crystal; case; theory; remark; result
Ga substituting for Si at the Si(111)/SiO2 interface (abrupt model); 1.95×10¹⁴ cm⁻²; DFT (r2SCAN); "a nearly equal site gives another shift; energies inside the insulator are largely the cost of charging the slab; an idealized interface; this method failed its lab check"; energy of an interstitial in SiO2 away from the interface, relative to the main interface site 2.12 eV
O incorporated on As or P sites at the In0.5Ga0.5P/GaAs(001) heterojunction interface; 1.56×10¹⁴ cm⁻²; DFT (r2SCAN); -; "ΔE (substituting for As in bulk GaAs, relative to the main interface site) 0.57 eV; dopant energy when replacing arsenic in the seventh atomic layer on the GaAs side, referenced to the principal interface site 0.57 eV; E(As site, GaAs atomic layer 3) − E(main interface site) 0.53 eV; energy change on moving the impurity from the main interface site to the As site in the first atomic layer of GaAs 0.23 eV; dopant energy on the P lattice site in the second In0.5Ga0.5P atomic layer from the interface, relative to the primary interface site 0.00 eV; ΔE (substituting for P in bulk In0.5Ga0.5P, relative to the main interface site) 0.01 eV"
Si-site Bi at the interface of TiSi2(111) (C54 structure) with silicon (001); 1.12×10¹⁴ cm⁻²; DFT (r2SCAN); "an idealized interface; this method failed its lab check"; "energy on the substitutional site in the interior of Si relative to the main interface site 1.05 eV; ΔE (substituting for Si in Si atomic layer 7, with respect to the main interfacial site) 0.96 eV; E_rel (substitutional, Si atomic layer 3, main interface site = 0) 0.21 eV; solute energy relative to the main interface site (Si site, second atomic layer on the Si side) 0.12 eV; substitutional impurity energy in the first atomic plane of silicon, referenced to the principal interfacial site 0.00 eV; impurity energy on the silicon sublattice deep inside the C54-TiSi2 layer, measured from the main interface site 1.79 eV"
B in place of Si at the interface of C54-TiSi2(111) on Si(001); 1.12×10¹⁴ per cm²; DFT (r2SCAN); "another sort of site lies lower; a lone dopant may differ; an idealized interface; this method failed its lab check"; "energy on the substitutional site in the interior of Si relative to the main interface site 1.24 eV; ΔE (substituting for Si in Si atomic layer 7, with respect to the main interfacial site) 1.05 eV; E_rel (substitutional, Si atomic layer 3, main interface site = 0) 0.57 eV; solute energy relative to the main interface site (Si site, second atomic layer on the Si side) 0.51 eV; substitutional impurity energy in the first atomic plane of silicon, referenced to the principal interfacial site 0.00 eV; ΔE of X_Si in the first C54-TiSi2 atomic layer vs. the main interface site 0.49 eV"